Calculated properties

Compound, Space group, Method, Remark, Formation energy per atom [eV per atom]
ScPt₂Ni, P4/mmm, SCAN, doubtful: it includes the strain energy of another functional's geometry, -1.04
Pd₂Te₂SeS, Pm, PBEsol, -, -0.34